Calculated properties

Task: estimate the PET-OMat-S (machine-learned potential) result for Co2RuSi2 (R3m).
Answer: formation enthalpy -0.3 eV per atom

Q: What does PET-OMat-S (machine-learned potential) give for RePd5Pb (P4/mmm)?
A: The formation enthalpy is 0.0 eV per atom.

Q: What does DFT (PBEsol) give for Cs2SrSnGeTe4 (Cm)?
A: The formation enthalpy is -0.8 eV per atom.

Task: estimate the DFT (r2SCAN) result for In3AlN2As2 (P3m1).
Answer: formation enthalpy -0.1 eV per atom

Task: estimate the RPA@PBEsol result for TiMn (P4/nmm) (remark: doubtful: it includes the strain energy of another functional's geometry).
Answer: formation enthalpy 0.0 eV per atom

Task: estimate the DFT (PBEsol) result for ordered SnHgSe1.5Te0.5 (R3m).
Answer: formation enthalpy -0.2 eV per atom

Task: estimate the DFT (r2SCAN) result for TiNiSi3 (Cmmm).
Answer: formation enthalpy -0.4 eV per atom

Task: estimate the DFT (r2SCAN) result for L12 TiNi3 (Pm-3m).
Answer: formation enthalpy -0.5 eV per atom
In the lab, TiNi3 (hexagonal, P63/mmc) shows a formation enthalpy of -33.5 kcal/mol (298 K).

Task: estimate the r2SCAN+D3(BJ) result for GaSCl (P3m1).
Answer: formation enthalpy -1.1 eV per atom

Q: What does PET-MAD-S 1.6 (machine-learned potential) give for Sr2GeF8 (C2/m)?
A: The formation enthalpy is -3.6 eV per atom.

Task: estimate the WC result for ordered Ta0.5Nb0.5As0.5P0.5 (Cm) (remark: doubtful: it includes the strain energy of another functional's geometry).
Answer: formation enthalpy -0.8 eV per atom

Q: What does DFT (r2SCAN) give for PuRu3C (Pm-3m)?
A: The formation enthalpy is -0.2 eV per atom.

Q: What does DFT (PBEsol) give for scandium disilicide (I41/amd)?
A: The formation enthalpy is -0.5 eV per atom.

Task: estimate the DFT-LDA result for ordered In0.5Ga0.5As (P3m1).
Answer: formation enthalpy -0.2 eV per atom

Task: estimate the hybrid DFT (HSE06) result for YFeIrSi2 (I-4m2).
Answer: formation enthalpy -0.8 eV per atom

Task: estimate the mBEEF result for HfInSe2 (R-3m).
Answer: formation enthalpy -1.0 eV per atom

Q: What does DFT (r2SCAN) give for Mg2Cd3SeTe4 (Cm)?
A: The formation enthalpy is -0.8 eV per atom.

Q: What does SevenNet-0 (machine-learned potential) give for LaY4LuO9 (Cm)?
A: The formation enthalpy is -3.5 eV per atom.

Task: estimate the DFT (PBEsol) result for W2Mo2CrC5 (Amm2) (remark: doubtful: it includes the strain energy of another functional's geometry).
Answer: formation enthalpy -0.2 eV per atom

Q: What does revTPSS give for Zr2Sn (I4/mcm) (remark: doubtful: it includes the strain energy of another functional's geometry)?
A: The formation enthalpy is -0.6 eV per atom.

Task: estimate the PET-MAD-S 1.6 (machine-learned potential) result for Na2SrSnSe4 (I-42m).
Answer: formation enthalpy -1.3 eV per atom

Q: What does DFT (PBEsol) give for V4RhPt (F-43m)?
A: The formation enthalpy is -0.3 eV per atom.

Task: estimate the optB88-vdW result for CuV2S6 (C2/m) (remark: doubtful: it includes the strain energy of another functional's geometry).
Answer: formation enthalpy -0.9 eV per atom

Q: What does hybrid DFT (HSE06) give for wurtzite InN (P63mc)?
A: The formation enthalpy is 0.1 eV per atom.
In the lab, it shows a formation enthalpy of -0.104 eV/atom (298 K).